DFT results

1. Hf2TiNi3PdAs4 (No. 6): r²SCAN ρ × λ (worst axis) 252 ×10⁻¹⁶ Ω m²
2. Ta6Cr5Mn (Immm): r²SCAN elastic constant C11 322 GPa, elastic constant C12 130 GPa, elastic constant C13 186 GPa, elastic constant C22 376 GPa, elastic constant C23 132 GPa, elastic constant C33 318 GPa
3. Ca2NiO4 (I4/mmm): r2SCAN+U number of 3d electrons per nickel atom in filled states 8.0, barycentre of the filled part of the Ni 3d band referenced to the Fermi energy -3.77 eV, number of 2p electrons per oxygen atom in filled states 5.1, barycentre of the filled part of the O 2p band referenced to the Fermi energy -2.05 eV
4. U2N2Po (No. 139): r²SCAN modulus of the U atomic spin moment with SO coupling 1.49 μ_B, net spin magnetisation including spin-orbit coupling 3.78 μB per formula unit